First-principles data

palladium tantalum oxide (PdTa2O6) in P-42_1m; SevenNet-0 (machine-learned potential); softest optical mode frequency at q = 0 (negative if unstable) 25.59 1/cm
Re2Pt2Se5Te3 in P3m1; rVV10 (remark: doubtful); highest spin moment of any atom 1.206 μ_B
HgCdTl4Si2Se8 in P-42m, on the lattice of Tl4CdHgSi2Te8; evGW0@r2SCAN; calculated band gap 2.00 eV
intermetallic Zr2IrRu3 in R-3m, +1.5% biaxial strain in the (0001) plane; r2SCAN; length of lattice vector a 5.217 angstrom; lattice parameter c 12.81 angstrom; mass density 11.18 g/cm3; mean nearest-neighbor separation 2.759 angstrom; shortest Ru–X distance (X in the first shell) 2.609 angstrom; distance from Ru to its farthest first-shell neighbor 2.613 angstrom
ordered Zn0.5Cd0.5Te in P-4m2, +3% uniaxial strain along [110], other dimensions held; HSE06; calculated band gap 1.60 eV
AlTa2C MAX phase, at 15 GPa; optB88-vdW; DOS near E_F (about ±0.2 eV) 0.305 states/eV per atom
Ta2Ga in I4/mmm, on the lattice of Ta2Cd; r2SCAN; calculated band gap 0.00 eV
tungsten tantalum selenide (WTa2Se6) in P-6m2; rev-vdW-DF2; formation enthalpy -0.70 eV atom⁻¹